crystal, symmetry, functional, remark, result
tetragonal InPt2Y5, "I4/mcm, no. 140", DFT-r2SCAN, "metallic, and in good metals electrons carry most of the heat", K/G 3.35; P-wave velocity VP 3.49 km s⁻¹; vt 1.61 km s⁻¹; average speed of sound 1.82 km s⁻¹; TD 182 K; theoretical minimum κL 0.43 W/m-K
monoclinic Al2Au5, "C2/c, no. 15", DFT-r2SCAN, -, avg. Bader charge (Au) -0.80 e; avg. Bader charge (Al) 1.99 e
rhombohedral HgNa2K2As2, "R-3m, no. 166", r2SCAN+rVV10, -, average volume per atom 32.7 Å3/atom
MgHfTa, Cmme, DFT-r2SCAN, -, ħω_p 4.37 eV; rms Fermi velocity ⟨v_F²⟩^(1/2) 4.10 ×10⁵ m/s; figure of merit ρ0λ 11.6 ×10⁻¹⁶ Ω m²; minimum plasma energy ħω_p 2.48 eV; ħω_p (max) 5.45 eV; best-axis ρλ 7.36 ×10⁻¹⁶ Ω m²
tetragonal GaFr2F5, "P4/mmm, no. 123", r2SCAN shifted to the HSE06 gap, -, index of refraction at 589 nm for light polarized perpendicular to the c-axis 1.49; refractive index nc at 589 nm 1.50
CrV2Te4, C2/m, DFT-r2SCAN, -, DOS at the Fermi level 0.38 per eV per atom
Ba2CaWN4, Fddd, DFT-r2SCAN, -, computed dE_g^dir/d ln V -0.40 eV; bulk modulus under hydrostatic loading 83.3 GPa
Sc2IrPd3Si4, P-4m2, DFT-r2SCAN, -, 3d orbital population per Sc atom (occupied states) 1.8; centroid of the occupied Sc 3d PDOS (EF = 0) -2.12 eV; 4d orbital population per Pd atom (occupied states) 9.2; centroid of the occupied Pd 4d PDOS (EF = 0) -4.67 eV; 5d orbital population per Ir atom (occupied states) 8.1; centroid of the occupied Ir 5d PDOS (EF = 0) -3.68 eV
SrAl3, Pmmn, DFT-r2SCAN, -, volume-specific absorption cross-section σ_abs/V of a small sphere in H₂O (400–700 nm) 10 μm²/μm³; volume-specific absorption cross-section σ_abs/V of a small sphere in H₂O (700–1350 nm) 3.5 μm²/μm³
orthorhombic ZrOF2, "Pca21, no. 29", r2SCAN+rVV10, -, avg. Bader charge (Zr) 2.80 e; avg. Bader charge (O) -1.32 e; avg. Bader charge (F) -0.74 e
monoclinic CoNaPO4, "P21/c, no. 14", r2SCAN+U, -, rate of change of the band gap with pressure 45.1 meV/GPa; computed dE_g/d ln V -2.18 eV; computed dE_g^dir/d ln V -2.18 eV; logarithmic volume derivative of the magnetic moment 0.01; bulk modulus under hydrostatic loading 48.4 GPa
triclinic C14H12N2O4, "P-1, no. 2", r2SCAN+rVV10 shifted to the HSE06 gap, -, 589 nm refractive index along an indicatrix axis inclined at 29° to a 1.52; refractive index n for 589 nm light polarised nearly perpendicular to (010) 1.98; principal refractive index at 589 nm (axis inclined 33° to c) 2.11
tetragonal HfGeMoO6, "P42nm, no. 102", r2SCAN+U, -, net magnetization 0.00 Bohr magnetons per atom
trigonal Ga2Rh2YLa, "P-3m1, no. 164", DFT-r2SCAN, -, stiffness coefficient c11 153 GPa; stiffness coefficient c12 124 GPa; stiffness coefficient c13 71.7 GPa; stiffness coefficient c33 99.1 GPa; stiffness coefficient c44 17.0 GPa; stiffness coefficient c14 7.3 GPa
tetragonal CuYAs2, "I4/mmm, no. 139", DFT-r2SCAN, -, real part of the dielectric function at 633 nm 3.1; imaginary part of the dielectric function at 633 nm 13
rhombohedral SrLi4Sb2, "R-3m, no. 166", r2SCAN shifted to the HSE06 gap, -, computed offset of the absorption onset above the band gap 1.14 eV; photon energy at which the direct absorption coefficient reaches 10 μm⁻¹ 2.48 eV; direct absorption coefficient at 589 nm 0.055 per μm; limiting efficiency of a 0.5-micrometre-thick solar cell based on the direct absorption spectrum 7.1 %